free-standing h-BN monolayer with one CO2 molecule on it and a four-atom pore (one N and its three neighbours removed) whose 6 edge atoms are replaced by O by HSE06-D3(BJ) on r2SCAN+rVV10 geometries (remark: r2SCAN+rVV10 missed its lab check on the few such cases measured) -> physisorption energy (negative if bound) -0.203 eV, ΔE (in-pore well, vs. free gas) 0.141 eV
decomposition of AlH(CH3)2* to Al(CH3)2* + H* on the Al/Ni termination of NiAl(110) in the presence of preadsorbed aluminum (12.8 atoms/nm²), supercell area of 0.94 nm² by optB88-vdW//rev-vdW-DF2 (remark: this method puts whole depositions too far uphill; an adsorbed state may be short-lived) -> surface reaction energy ΔE, each adsorbate in its own cell 0.27 eV
antiferrodistortive SrTiO3, substitutional Cu impurity at the Ti site, charge -1, spin 1, about C1 symmetry, nucleus: Cu with 6 O at 1.97 to 2.00 Å, part of the defect and with the most spin by PBEsol on HSE06 geometries (remark: some of the distortion may be the host's own) -> net unpaired spin inside the atomic Voronoi polyhedron 0.916 electrons
bare (0001) β-Si3N4, Zn atom (in C2H5Zn; bonded to C, and to 3 N and Si of the surface) of reacted ZnEt2 (split into C2H5Zn (on N and Si) and C2H5 (on Si)), surface coverage 0.67 nm⁻² by r2SCAN on r2SCAN+rVV10 geometries (remark: the surface is metastable, as it has a lower form; other products may be lower) -> ground-state partial charge on Zn from Bader analysis 1.16 e
(Ca, Mo):HfO2, antipolar orthorhombic Pbca, Ca/(all cations) = 6.25%, Mo/(all cations) = 6.25%, relaxed lattice parameters and positions (zero stress), one Hf28Ca2Mo2O64 SQS, no configurational averaging by r2SCAN+rVV10 -> effective number of nearest neighbors of O 3.3, average bond length l_av of O 2.116 Å
bare TiN(100) surface, reaction [C2H5O]* + MoO2Cl2 → Cl* + [C2H5O]MoO2Cl at a full inhibitor layer of ethanol (bound by EtOH → C2H5O* + ½ H2; 6.7 per nm²), less one molecule per cell,, surface cell area 1.78 nm² by r2SCAN+rVV10 (remark: not checked against measurements; its electronic state is in doubt) -> reaction energy from the separated reactants to the separated products 0.17 eV
Mn at the coincidence interface of Cu(001) with TiN(001), one solute atom per 0.83 nm², matched at 13:9 surface cells, rotated by 33.7°, TiN strained by 1.5% and 1.5% by r2SCAN (remark: not checked against measurements; an idealized interface, with no sites tried inside the TiN) -> ΔE_seg (free surface) for a solute moving from a bulk Cu substitutional site onto the Cu fracture surface, negative if bound -0.19 eV
bare Ge(100), with buckled dimers (p(2×2)), Cl atom (bonded to Mo) of intact adsorbed MoO2Cl2, coverage 0.78 per nm² by r2SCAN+rVV10 -> bond distance R(Cl–Mo) 2.29 Å, vertical offset Δz from the highest non-H atom of the pre-adsorption surface 3.7 Å
cyclo[C(CH2CH2)CHCHCHCH] adsorbed on Mo(110) by RPBE//rev-vdW-DF2 (remark: the same calculation in rev-vdW-DF2 missed its lab check) -> reaction energy of formation from gaseous CH4 and gaseous H2 7.35 eV
perovskite CaTiO3 with 2 Ca replaced by Y and 2 Ti by Al in a supercell of 8 formula units, space group P1, single quasi-random configuration, relaxed stress-free cell, referred to pseudocubic axes a ≤ b ≤ c by LDA (remark: not checked against measurements) -> unit cell parameter a 3.732 Å, b-axis length 3.749 Å, lattice parameter c 3.751 Å, V/Z 52.47 Å³
Si, In–vacancy pair (In_Si–Vac_Si), charge -1, spin 1, about D3d symmetry, nucleus: Si with 4 Si at 2.35 to 2.36 Å, 3.91 Å from the atom with the most spin, mean of 12 alike by PBEsol on HSE06 geometries (remark: rough, as it's sensitive to the k-mesh; the isotropic part lacks core polarization) -> isotropic part of the ²⁹Si hyperfine tensor -3.17 MHz, ²⁹Si anisotropic HFCC A_aniso (A∥ = A_iso + 2A_aniso) -1.22 MHz
rearranged configuration of a-Al2O3 with surface OH after HF adsorption at 1.8 molecules/nm², reaction HF(g) → HF(surface, split or whole), 1.11 nm² supercell by r2SCAN+rVV10 (remark: not checked against measurements; a rebuilt layer, which a real surface needn't reach; one patch of a glass that a learned potential made) -> mean energy change of the reaction on going from zero to this coverage -1.62 eV, avg. reaction energy, initial coverage 0.9 nm⁻², final coverage as stated -1.30 eV
the gas-phase ion-pair formation e⁻ + tBuCl → CH3CClCH3⁺ + CH3⁻ + e⁻, parent molecule: tert-butyl chloride by ωB97M-V//ωB97X-D3(BJ) (remark: not checked against measurements) -> thermodynamic threshold energy at 0 K 10.75 eV
the aqueous equilibrium [MoO3(H3SiO4)]⁻ ⇌ [MoO3(H2SiO4)]²⁻ + H⁺, ligand, in any protonation state: silicate by r2SCAN-D4/SMD//B3LYP-D4 with no outer waters and a literature proton hydration energy (remark: the same calculation in ωB97M-V/SMD missed its lab check; the method's mean absolute error on like measurements is 4.0 log units) -> negative base-10 logarithm of the acid dissociation constant at 25 °C 14.5
AlMe2Cl adsorbed on a free monolayer of WS2, coverage 0.72 per nm², intact by ωB97M-V//r2SCAN+rVV10 (remark: not checked against measurements) -> binding energy relative to ½ (Me2AlCl)2 in the gas phase (negative = more stable than the free molecule) 0.06 eV
diffusion of the Ir vacancy along the metastable form of the coincidence interface of IrAl(110) with O-terminated α-quartz SiO2(0001), 10:6 coincidence cell, rotation angle 0°, SiO2 strained by 1.4% and -0.6% by r2SCAN (remark: this method missed its lab check; an idealized interface; the clean interface may be only metastable) -> [001] migration barrier 3.44 eV, [1-10] migration barrier 2.65 eV, excess migration barrier over bulk for the easiest direction -2.12 eV, migration barrier in the easiest direction minus the bulk's, plus the segregation energy -3.11 eV